Calculated properties

formula	symmetry	case	theory	result
BaPt₂BiSb	P2₁/m	antimony-121 Mössbauer spectra	r2SCAN+rVV10	isomer shift against InSb (Sb) 1.18 mm/s; quadrupole coupling (Sb) -1.23 mm/s; field gradient Vzz (Sb) 2.80 ×10²¹ V/m²; field gradient's asymmetry (Sb) 0.82
C₁₄H₈BrFe₂NO₆S₂	P1̄	-	r2SCAN+rVV10	mean Bader charge (N) -1.26 e; mean Bader charge (H) 0.08 e; mean Bader charge (Fe) 0.80 e; mean Bader charge (C) 0.50 e; mean Bader charge (O) -1.20 e; mean Bader charge (S) -0.30 e
Mn₂FePd₅	I4/mmm	-	r2SCAN meta-GGA	reflectance (450 nm) 60 %; reflectance (550 nm) 61 %; reflectance (633 nm) 61 %; reflectance (650 nm) 60 %
Li₃CeCl₇	Cm	-	r2SCAN+rVV10	energy above hull 58 meV/atom; cohesive energy 3.82 eV/atom; density 2.55 g/cm³